Y3CoAlS7 [P63], neutral Y vacancy, 24-atom cell
functional: GGA-PBEsol
remark: doubtful: the moment doesn't fit the electron count, so bands are partly filled on this k-mesh
net spin magnetisation per cell: 0.517 Bohr magnetons
highest spin moment of any atom: 0.137 Bohr magnetons

ε-Fe5Al8, Fe-site Sc (12-fold site), substitution level 1/10
functional: SCAN
DOS near E_F (about ±0.4 eV): 0.450 states/eV per atom
near-E_F spin polarization: -22.88 %
net spin magnetisation per cell: 17.13 Bohr magnetons
highest spin moment of any atom: 2.491 Bohr magnetons

BaBe2N2 [I4/mcm]
functional: PBEsol+D3
computed E_g: 1.1 eV

tetragonal Au2CuIn2Sn [P-4m2, no. 115], Cu-site Pt, substitution level 1/4
functional: v2-sregTM
DOS near E_F (about ±0.4 eV): 0.386 states/eV per atom

orthorhombic MgIn2CuAl3Ge2 [Amm2, no. 38]
functional: PET-OMat-S (machine-learned potential)
bulk modulus B: 56 GPa

orthorhombic Mg3CdSn2O8 [Imm2, no. 44], neutral O monovacancy (next to 1 Cd, 1 Mg and 2 Sn), 28-atom host supercell, chemical potentials taken from the elemental phases
functional: HSE06 hybrid DFT
E_f: 4.1 eV

tetragonal Pd4Cu3Ga [I4/mmm, no. 139], neutral antisite Pd on the Ga sublattice, 32-atom host supercell, chemical potentials taken from the elemental phases
functional: r2SCAN+SOC
remark: doubtful: it includes the strain energy of another functional's geometry
E_f: 2.0 eV

monoclinic Au6Ag2Zn3(100) surface [C2/m, no. 12], slab thickness = 9.2 Å
functional: optB88-vdW
remark: doubtful: it includes the strain energy of another functional's geometry
surface energy per unit area: 1.1 J m-2

trigonal Ba3Sr3AgZn2 [P31m, no. 157]
functional: HSE06 hybrid DFT
DOS near E_F (about ±0.4 eV): 1.067 states/eV per atom

orthorhombic SrS3(010) surface [Aea2, no. 41], slab thickness = 16.1 Å
functional: HSE06 hybrid DFT
average nearest-neighbor distance: 2.298 Å
extent of the slab's atomic coordinates along the surface normal: 14.87 Å
minimum atomic pair distance r_min: 2.063 Å

orthorhombic SnAl4O7 [Pmn21, no. 31]
functional: GGA-PBEsol
computed largest E_g near the Fermi energy: 3.377 eV
computed occupied-unoccupied gap: 3.377 eV

monoclinic Bi2Sb4S4Te5 [Cm, no. 8], nanosheet, thickness of 2 layers
functional: PBEsol+D3
conduction-band effective mass: 0.12 m₀

Nb5WMn4 [P4/mmm], (110) surface, 4.3 Å film
functional: GGA-PBEsol
surface energy per unit area: 2.7 J m-2

tetragonal Ge5C3 [I-42m, no. 121]
functional: rev-vdW-DF2
E_form: 0.5 eV/atom

Sr3As2 [P-3m1], (0001) surface, 20.2 Å film
functional: WC
computed smallest valence-to-conduction band gap at the same k-point: 1.166 eV

hexagonal GaTe [P63/mmc, no. 194]
functional: r2SCAN+rVV10
lattice parameter along the a axis: 4.068 Å
lattice parameter c: 16.99 Å
experiment: a = 4.06, c = 16.96 Å (GaS type)

orthorhombic Fe8Pt4NiPd [Amm2, no. 38]
functional: r2SCAN-L
magnetic moment: 1.7 Bohr magnetons per atom

triclinic Ca3RhZn3 [P-1, no. 2]
functional: GGA-PBEsol
DOS near E_F (about ±0.4 eV): 0.600 states/eV per atom

monoclinic GaI2 [C2, no. 5], neutral Ga monovacancy (4-fold site), I-rich limit, 48-atom supercell
functional: HSE06 hybrid DFT
E_f: 1.2 eV

trigonal InSiS3 [P-31m, no. 162], Si-site Sb, substitution level 1/6
functional: rev-vdW-DF2
remark: doubtful: the moment doesn't fit the electron count, so bands are partly filled on this k-mesh
net spin magnetisation per cell: 0.775 Bohr magnetons
highest spin moment of any atom: 0.108 Bohr magnetons

Hf2TaS3Se3 [P3m1]
functional: r2SCAN+D3(BJ)
DOS near E_F (about ±0.4 eV): 0.258 states/eV per atom

1T-SiTe2, Te-site Cl, substitution level 1/18
functional: r2SCAN+D3(BJ)
lattice parameter along the a axis: 3.789 Å
lattice parameter c: 6.675 Å
mean dopant-site bond length (CN = 3): 2.757 Å
change in average atomic volume: -0.416 %

cubic BaAuGa [P213, no. 198], neutral Ga monovacancy, 24-atom host supercell, chemical potentials taken from the elemental phases
functional: r2SCAN meta-GGA
remark: doubtful: it includes the strain energy of another functional's geometry
E_f: 2.1 eV

rhombohedral Pt3Cu(11-20) surface [R-3m, no. 166], slab thickness = 8.2 Å
functional: optPBE-vdW
work function φ: 5.4 eV